First-principles data

| Formula | Space group | Case | Functional | Surface energy [J m-2] | experimental value |
|---|---|---|---|---|---|
| full-Heusler Fe2VAl | - | (1 1 0) surface plane, outermost layer Fe2VAl, subsurface Fe2VAl | DFT (r2SCAN) | 3.3 | - |
| Cu2CoSnSe4 | I-42m | (001) surface, ending in half a plane of Cu over 2 Se | DFT (r2SCAN) | 0.4 | - |
| Ni2V2O7 | P21/c | (100) surface, ending in O over O | r2SCAN+U | 0.8 | - |
| Pr3WO6(BO3) | No. 173 | (10-10) surface plane, outermost layer 2 O, subsurface O | DFT (r2SCAN) | 1.2 | - |
| La5Sb3Br | No. 193 | (10-11) surface plane, outermost layer a half-occupied layer of Br, subsurface La | r2SCAN+rVV10 | 1.0 | - |
| ScGe2TaO8 | No. 119 | (1 0 0) surface plane, outermost layer O, subsurface O and ScGe2TaO4 | DFT (r2SCAN) | 0.9 | - |
| CsAuTe | No. 51 | (0 0 1) surface plane, outermost layer CsTe, subsurface 2 Au | r2SCAN+rVV10 | 0.2 | - |
| Al | No. 229 | (1 1 1) surface plane, outermost layer Al, subsurface Al | DFT (r2SCAN) | 1.0 | Al (Fm-3m): mean surface energy = 1.08 J/m² (polycrystal) |
| Ag2HfTe3 | No. 12 | (1 0 0) surface plane, outermost layer Ag, subsurface Te | r2SCAN+rVV10 | 0.4 | - |
| Cu3Si | No. 59 | (1 0 0) surface plane, outermost layer Cu3Si, subsurface Cu3Si | DFT (r2SCAN) | 1.3 | - |
| CaSc3Rh4 | No. 166 | (0001) surface plane, outermost layer a half-occupied layer of Ca, subsurface Rh | DFT (r2SCAN) | 1.4 | - |
| Nb2P4O15 | P21 | (001) surface, ending in O over O, O, O and Nb | DFT (r2SCAN) | 1.0 | - |
| Fe10O11 | No. 2 | (0 1 0) surface plane, outermost layer O, subsurface Fe and O | r2SCAN+U | 1.0 | - |
| double perovskite La2NiIrO6 | - | (0 1 0) surface plane, outermost layer 2 O, subsurface La | DFT (r2SCAN) | 1.4 | - |
| Sr3MgGe2 | No. 72 | (0 1 0) surface plane, outermost layer Sr, subsurface Ge | DFT (r2SCAN) | 0.6 | - |
| LaRhO3 | Pnma | (001) surface, ending in 2 O over O | DFT (r2SCAN) | 1.5 | - |
| Bi2GeSe4 | No. 166 | (0001) surface plane, outermost layer Se, subsurface Bi | r2SCAN+rVV10 | 0.1 | - |
| β-Ca3Al2N4 | - | (1 1 0) surface plane, outermost layer Ca, subsurface N | DFT (r2SCAN) | 1.4 | - |
| ErTiGe | No. 129 | (1 0 0) surface plane, outermost layer ErTiGe, subsurface ErTiGe | DFT (r2SCAN) | 1.7 | - |
| YMnGe | No. 62 | (1 0 1) surface plane, outermost layer YGe, subsurface Y | DFT (r2SCAN) | 1.3 | - |
| CaRhIn | Pnma | (100) surface, ending in Ca over In | DFT (r2SCAN) | 1.0 | - |
| C4H5CdN2O4P | No. 14 | (1 0 0) surface plane, outermost layer H (out of CHN), subsurface CN (out of CHN) and C2H2 | r2SCAN+rVV10 | 0.1 | - |
| CaGa4 | No. 12 | (0 0 1) surface plane, outermost layer a half-occupied layer of Ca, subsurface Ga | DFT (r2SCAN) | 0.9 | - |
| Tl2PtCl6 | Fm-3m | (331) surface, ending in 2 Cl (out of TlCl3) over TlCl (out of TlCl3) and Pt | r2SCAN+rVV10 | 0.2 | - |
| NiAsO2 | No. 13 | (0 0 1) surface plane, outermost layer O, subsurface NiAs | DFT (r2SCAN) | 0.8 | - |
| U(P2S6)2 | No. 88 | (1 0 1) surface plane, outermost layer 2 S, subsurface S and P | r2SCAN+rVV10 | 0.3 | - |
| Co8Zn | No. 139 | (3 0 1) surface plane, outermost layer Co8Zn, subsurface Co8Zn | DFT (r2SCAN) | 2.2 | - |
| LuCuO2 | No. 194 | (10-11) surface plane, outermost layer a half-occupied layer of Lu, subsurface O | DFT (r2SCAN) | 1.2 | - |
| ScFe6Ge6 | P6/mmm | (10-11) surface, ending in 2 Ge over 3 Fe | DFT (r2SCAN) | 1.5 | - |
| Ag2GeS3 | Cmc21 | (110) surface, ending in GeS2 over Ag | DFT (r2SCAN) | 0.3 | - |
| BaSi2-type SrGe2 | - | (1 0 0) surface plane, outermost layer Sr, subsurface Ge | DFT (r2SCAN) | 0.6 | - |
| LaAgOS | P4/nmm | (102) surface, ending in AgO over S | DFT (r2SCAN) | 0.7 | - |